Computed values

## CF in P63mc
r²SCAN+rVV10, averaged at 300 K results
mean hole mass: 1.07 mₑ

## tetragonal AgBa2LiSe2F2 in P-4m2
hybrid DFT (HSE06) results
volume: 22.2 Å³ per atom

## monoclinic Ta2Sr3O8 in C2/c
hybrid DFT (HSE06) results
formation energy: -3.07 eV per atom

## LiScSi in F-43m
DFT (r2SCAN) results
bulk modulus: 57 GPa

## monoclinic TaAlCaSrO6 in Pc
DFT (r2SCAN) results
density: 6.25 g/cm³
energy above competing phases: 16 meV/atom
cohesive energy: 6.60 eV/atom

## monoclinic WSc2O6 in P2_1/c
hybrid DFT (HSE06) results
theoretical least direct gap: 4.38 eV
theoretical band gap with spin-orbit coupling: 4.38 eV

## cubic TaRuBa2O6 in Fm-3m, neutral vacant O site
r²SCAN with the RPA's correction results
energy of a vacancy of O with the RPA's correction: 4.92 eV

## Bi15CuTi15MoO56 in P1
DFT (r2SCAN) results
density: 7.19 g/cm³
energy above competing phases: 22 meV/atom
cohesive energy: 5.47 eV/atom

## cubic perovskite MgCsF3, (211) facet
r²SCAN+rVV10 results
remark: may be polar
surface energy: 1.43 J/m²

## orthorhombic Co2CrWB2 in Pmn2_1
DFT (r2SCAN) results
volume: 9.7 Å³ per atom

## monoclinic MnNiSm2O6 in P2_1/c
r²SCAN+U results
formation energy: -2.84 eV per atom

## tetragonal CrWSi in I4/mmm
DFT (PBEsol) results
bulk modulus: 220 GPa